DFT results

formula & space group & system & method & remark & energy of formation [eV] \\
\hline
La₂Ir₂Pt₂P₃ & I4̄m2 & neutral Pt vacancy defect, relative to the pure elements, supercell of 36 atoms & BEEF-vdW & doubtful: it includes the strain energy of another functional's geometry & 1.50 \\
Ta₂Mn & I4/mmm & neutral Ta vacancy defect, Ta-rich case, periodic cell with 27 atoms & r2SCAN+SOC & - & 4.57 \\
TiMo₅PtAl & Pmm2 & neutral Ti vacancy defect, relative to the pure elements, supercell of 32 atoms & SevenNet-0 (machine-learned potential) & - & 3.17 \\
CsTe₂O₆ & Fd3̄m & neutral Te vacancy defect, relative to the pure elements, supercell of 36 atoms & DFT-PBEsol & - & 8.32 \\
Ti3Rh2In3 & P-62m & neutral B interstitial, 24-atom cell, from the pure elements & PET-OMat-S (machine-learned potential) & - & 0.78 \\
neptunium diarsenide & P4/nmm & neutral As vacancy defect (8-fold site), As-rich case, periodic cell with 24 atoms & DFT-r2SCAN & doubtful: it includes the strain energy of another functional's geometry & 1.08 \\
Fe₂Pd₅Au & Pbam & neutral Pd vacancy defect (site 1 of 3), relative to the pure elements, supercell of 32 atoms & MACE-MPA-0 (machine-learned potential) & - & 1.43 \\
Ti₂Pt₉In & P4/mmm & neutral Ti vacancy defect, relative to the pure elements, supercell of 24 atoms & optB88-vdW & doubtful: it includes the strain energy of another functional's geometry & 4.05 \\
ReAgF₆ & R3̄ & neutral F vacancy defect, relative to the pure elements, supercell of 32 atoms & DFT-PBEsol & - & 4.25 \\
Ag₁₂Zn₃Sn & P4/mmm & neutral Ar in an interstitial position, relative to the pure elements, supercell of 32 atoms & DFT-r2SCAN & - & 5.34 \\
TaNi₆Zn & P4/mmm & neutral Ni vacancy defect (next to 8 Ni, 2 Ta and 2 Zn), relative to the pure elements, supercell of 32 atoms & r2SCAN+rVV10 & doubtful: it includes the strain energy of another functional's geometry & 1.87 \\
Ta₃Mn & Pm3̄n & neutral Mn vacancy defect, Mn-rich case, periodic cell with 32 atoms & DFT-r2SCAN & - & 2.97 \\